HSE06+D3(BJ)//r2SCAN+rVV10 run on Sb_6 on hydroxylated α-Al2O3(0001) (15.3 bridging OH nm⁻²), unreacted with the surface (remark: the same calculation in r2SCAN+rVV10 missed its lab check; the flat form isn't level) finished: E_upright/heaped − E_flat = -1.79 eV
HSE run on B1 MgO, complex formed by substitutional sodium on the magnesium site and a vacancy on the magnesium sublattice, charge -1, spin 1, about C2v symmetry, nucleus: O with 4 Mg at 2.02 to 2.17 Å and 1 Na at 2.25 Å, with the most spin, mean of 2 alike finished: a_iso(¹⁷O) = -20.5 MHz, A_dip(¹⁷O) (A∥ = A_iso + 2A_dip) = -59.2 MHz, e²qQ/h for ¹⁷O = -15.4 MHz, EFG asymmetry parameter η = 0.10, net spin within the atom's Voronoi cell = 0.801 electrons, net s-electron spin within the atom's projector augmented-wave sphere = 0.011 electrons
r2SCAN+rVV10 on rescaled rev-vdW-DF2 geometries run on single Rh-for-Ti substitution 1.3 Å deep in the Si-terminated C49-TiSi2(021) slab, a < c < b setting (remark: the same calculation in rev-vdW-DF2 missed its lab check on pure metals; the real surface would probably be partly covered by its own adatoms) finished: substitution energy of Rh for Ti relative to bulk Rh and bulk Ti = 1.14 eV, energy of the impurity at this site relative to the same kind of site 4.5 Å deep (negative means more stable here) = -0.73 eV
DD-PBE0 on HSE06 geometries run on α-quartz SiO2, complex formed by substitutional boron on the silicon site and substitutional sulfur on the oxygen site, charge +2, spin 1/2, about C1 symmetry, nucleus: S with 1 O at 1.58 Å and 1 Si at 2.36 Å, part of the defect and with the most spin (remark: the isotropic part lacks core polarization) finished: isotropic component of the sulfur-33 hyperfine interaction = 47.9 MHz, anisotropic ³³S hyperfine parameter b (A∥ = a + 2b) = 82.8 MHz